Simulation summary

When HfCoCa₂O₆ in P2₁/c is calculated with r²SCAN+U, the bulk over shear modulus is 1.94, the longitudinal sound speed is 7.12 km/s, the transverse sound speed is 3.93 km/s, the mean sound speed is 4.38 km/s, the Debye temperature is 581 K and the minimum lattice thermal conductivity is 1.7 W/(m K). When In2SiS3 in P-1 is calculated with r²SCAN+rVV10, the bulk over shear modulus is 1.82, the longitudinal sound speed is 2.84 km/s, the transverse sound speed is 1.60 km/s, the mean sound speed is 1.78 km/s, the Debye temperature is 181 K and the minimum lattice thermal conductivity is 0.39 W/(m K). We ran DFT-r2SCAN on PZT 75/25 in P1 and found that its bulk over shear modulus is 2.38, its longitudinal sound speed is 4.11 km/s, its transverse sound speed is 2.13 km/s, its mean sound speed is 2.39 km/s, its Debye temperature is 294 K and its minimum lattice thermal conductivity is 0.80 W/(m K). We ran r²SCAN+U on FeB₂O₄ in P-1 and found that its bulk over shear modulus is 2.02, its longitudinal sound speed is 8.43 km/s, its transverse sound speed is 4.60 km/s, its mean sound speed is 5.14 km/s, its Debye temperature is 761 K and its minimum lattice thermal conductivity is 2.4 W/(m K). When Rb3Fe2Cl9 in P-3m1 is calculated with r²SCAN+U+rVV10, the bulk over shear modulus is 1.75, the longitudinal sound speed is 3.70 km/s, the transverse sound speed is 2.10 km/s, the mean sound speed is 2.34 km/s, the Debye temperature is 237 K and the minimum lattice thermal conductivity is 0.51 W/(m K). We ran DFT-r2SCAN on Fe₃W in Fm-3m (remark: metallic, and in good metals electrons carry most of the heat) and found that its bulk over shear modulus is 2.15, its longitudinal sound speed is 5.50 km/s, its transverse sound speed is 2.95 km/s, its mean sound speed is 3.29 km/s, its Debye temperature is 422 K and its minimum lattice thermal conductivity is 1.2 W/(m K). We ran r²SCAN+U on NiNb3(PO4)6 in P1 and found that its bulk over shear modulus is 1.80, its longitudinal sound speed is 5.49 km/s, its transverse sound speed is 3.10 km/s, its mean sound speed is 3.45 km/s, its Debye temperature is 429 K and its minimum lattice thermal conductivity is 1.1 W/(m K). When Pt₉Mn₂Nb in P4/mmm is calculated with DFT-r2SCAN (remark: metallic, and in good metals electrons carry most of the heat), the bulk over shear modulus is 2.47, the longitudinal sound speed is 4.55 km/s, the transverse sound speed is 2.33 km/s, the mean sound speed is 2.61 km/s, the Debye temperature is 314 K and the minimum lattice thermal conductivity is 0.83 W/(m K). When Ti6Al2N in I4/mmm is calculated with DFT-r2SCAN (remark: metallic, and in good metals electrons carry most of the heat), the bulk over shear modulus is 2.80, the longitudinal sound speed is 6.99 km/s, the transverse sound speed is 3.44 km/s, the mean sound speed is 3.86 km/s, the Debye temperature is 465 K and the minimum lattice thermal conductivity is 1.3 W/(m K). We ran r²SCAN+rVV10 on Sn₂In₂S₅ in C2/m and found that its bulk over shear modulus is 1.96, its longitudinal sound speed is 3.65 km/s, its transverse sound speed is 2.01 km/s, its mean sound speed is 2.24 km/s, its Debye temperature is 228 K and its minimum lattice thermal conductivity is 0.50 W/(m K). We ran DFT-r2SCAN on InCu₆ in R-3 (remark: metallic, and in good metals electrons carry most of the heat) and found that its bulk over shear modulus is 4.80, its longitudinal sound speed is 4.35 km/s, its transverse sound speed is 1.76 km/s, its mean sound speed is 1.99 km/s, its Debye temperature is 252 K and its minimum lattice thermal conductivity is 0.79 W/(m K). We ran DFT-r2SCAN on Fe₂Y₇Te₂ in Imm2 (remark: metallic, and in good metals electrons carry most of the heat) and found that its bulk over shear modulus is 1.67, its longitudinal sound speed is 4.33 km/s, its transverse sound speed is 2.50 km/s, its mean sound speed is 2.77 km/s, its Debye temperature is 274 K and its minimum lattice thermal conductivity is 0.57 W/(m K). We ran r²SCAN+rVV10 on La10Ga5Cl4 in I4/mcm (remark: metallic, and in good metals electrons carry most of the heat) and found that its bulk over shear modulus is 2.27, its longitudinal sound speed is 3.55 km/s, its transverse sound speed is 1.87 km/s, its mean sound speed is 2.09 km/s, its Debye temperature is 207 K and its minimum lattice thermal conductivity is 0.45 W/(m K). We ran DFT-r2SCAN on Zr5TiIn4 in P4/mmm (remark: metallic, and in good metals electrons carry most of the heat) and found that its bulk over shear modulus is 2.29, its longitudinal sound speed is 4.63 km/s, its transverse sound speed is 2.43 km/s, its mean sound speed is 2.72 km/s, its Debye temperature is 290 K and its minimum lattice thermal conductivity is 0.68 W/(m K). When MnCoNiSe₃ in P2₁/m is calculated with r²SCAN+rVV10 (remark: metallic, and in good metals electrons carry most of the heat), the bulk over shear modulus is 1.57, the longitudinal sound speed is 3.12 km/s, the transverse sound speed is 1.83 km/s, the mean sound speed is 2.03 km/s, the Debye temperature is 227 K and the minimum lattice thermal conductivity is 0.53 W/(m K). When CsReO4 in Pnma is calculated with DFT-r2SCAN, the bulk over shear modulus is 2.21, the longitudinal sound speed is 2.26 km/s, the transverse sound speed is 1.20 km/s, the mean sound speed is 1.34 km/s, the Debye temperature is 146 K and the minimum lattice thermal conductivity is 0.35 W/(m K).